DFT results

Crystal  Space group  Case  Method  Conduction band minimum below the vacuum level [eV]  experiment
zinc telluride(10-10)  #181  6.2 Å film  HSE06@PBE  3.56  ZnTe (cubic, F-43m): electron affinity = 3.5 eV
CaMgGe(110)  #216  19.2 Å film  r²SCAN  2.88  -